When the reaction C2H4(g) → C2H4* (addition to dangling bonds; one C atom bonds to each site) at the two atoms of one dimer (bare Si and bare Si) on H-terminated Si(001)-(2×1) except at the reaction site (2.36 nm² cell) is calculated with transition-state theory on HSE06-D3(BJ)//r²SCAN+rVV10 with a CCSD(T) cluster correction (remark: r2SCAN+rVV10 missed its lab check on barriers), the log₁₀ of the first-order rate constant for reaction from the adsorbed state, in s⁻¹, at 800 °C is 11.6 and the log₁₀ of the first-order rate constant for reaction from the adsorbed state, in s⁻¹, at 1000 °C is 11.7.